DFT results

- YNi4Si (Cmmm): DFT (r2SCAN) field gradient Vzz (Y) 8.50 ×10²¹ V/m², field gradient's asymmetry (Y) 0.15, field gradient Vzz (Si) 2.79 ×10²¹ V/m², field gradient's asymmetry (Si) 0.08
- HfRhIrAl (F4̄3m, #216): DFT (r2SCAN) interband ε2 (0.5 eV) 34, interband ε2 (0.75 eV) 26, interband ε2 (1 eV) 19, interband ε2 (1.25 eV) 10, interband ε2 (1.5 eV) 11, interband ε2 (2 eV) 19
- Y₂VRu₃ (P6₃/mmc, #194): DFT (r2SCAN) states at the Fermi level per eV per atom of its element (Y 4d) 0.25, states at the Fermi level per eV per atom of its element (V 3d) 0.53, states at the Fermi level per eV per atom of its element (Ru 4d) 0.83
- Na₂CdHfO₄ (P2/m, #10): DFT (r2SCAN) mean electron effective mass 0.39 electron masses